With r2SCAN+rVV10, we obtain for K2CaCuCl5 [Cmc21] an EFG tensor eigenvalue Vzz for Ca of 0.79 ×10²¹ V/m², an asymmetry parameter of the electric field gradient at Ca of 0.09, a magnitude of the Ca quadrupole coupling constant of 0.778 MHz, a maximum calcium nuclear quadrupole resonance (NQR) frequency of 0.167 MHz, an EFG tensor eigenvalue Vzz for Cu of 8.85 ×10²¹ V/m² and an asymmetry parameter of the electric field gradient at Cu of 0.24. Calculations on ordered Mg₃In₀.₅Ga₁.₅ [No. 11] with r2SCAN yield a mean atoms-in-molecules (AIM) basin volume for Mg of 8.4 Å^3, a mean atoms-in-molecules (AIM) basin volume for In of 43.6 Å^3 and a mean atoms-in-molecules (AIM) basin volume for Ga of 35.6 Å^3. Calculations on Ag₅Ca₆Cu [No. 65] with r2SCAN (remark: metallic, and in good metals electrons carry most of the heat) yield a bulk modulus divided by modulus of rigidity of 2.51, a speed of longitudinal sound waves of 3.60 km s⁻¹, a transverse elastic wave velocity vt of 1.84 km s⁻¹, a mean acoustic wave velocity of 2.06 km s⁻¹, a Debye temperature θD of 211 K and a κL,min of 0.48 W/m·K. With r2SCAN+rVV10, we obtain for ordered NbTe₀.₅Se₁.₅ [No. 156] a distance between the nearest niobium and selenium atoms of 2.59 angstrom and a distance between the nearest niobium and tellurium atoms of 2.80 angstrom.